DFT results

chromatite (CaCrO4), at 5 GPa
functional: GGA-PBEsol
theoretical band gap: 2.19 eV

L12 Fe3Pt in Pm-3m, +2.4% biaxial strain in the (110) plane, other dimensions held
functional: TM
theoretical band gap: 0.00 eV

tetragonal LaAgOSe in P4/nmm, #129, -1% uniaxial strain along [001]
functional: DD-RSH-CAM+SOC
theoretical band gap: 2.47 eV

cubic TiAu2Al in Fm-3m, #225, on the lattice of TiAu2In
functional: r²SCAN
theoretical band gap: 0.00 eV

tetragonal KAlSe2 in I4/mcm, #140
functional: GW (G0W0 from HSE06)
theoretical band gap: 4.72 eV

osbornite (TiN), +1.2% biaxial strain in the (111) plane
functional: HISS
theoretical band gap: 0.00 eV
experiment: unstrained TiN (rock-salt (B1), Fm-3m): band gap 0 eV (a metal, no gap)

tetragonal CoIrNi4Cu2 in I4/mmm, #139
functional: HISS
remark: doubtful: it relaxed to a cell whose proportions differ from the given one's by over 8%
theoretical band gap: 0.00 eV

triclinic NaCuHgGeSSe3 in P1, #1, on the lattice of NaCuHgSnSSe3
functional: PBEsol0
theoretical band gap: 1.52 eV

rhombohedral Ag3NbS3Se in R3m, #160
functional: r²SCAN+SOC
theoretical band gap: 1.76 eV

cubic YLaPdCu in F-43m, #216, on the lattice of YScPdCu
functional: WC
theoretical band gap: 0.00 eV

KRbTl2O2 in Cm, -0.8% biaxial strain in the (010) plane
functional: TPSSh
theoretical band gap: 1.85 eV

cubic Cs2NaMoF6 in Fm-3m, #225
functional: HSE
theoretical band gap: 4.49 eV